| Crystal | Symmetry | Method | Calculated direct gap Eg^dir [eV] | Calculated band gap including spin-orbit coupling [eV] | Calculated minimum vertical band gap in the presence of SOC [eV] |
|---|---|---|---|---|---|
| Na3Ca2SbO6 | Fddd | HSE06 | 4.72 | 4.57 | 4.72 |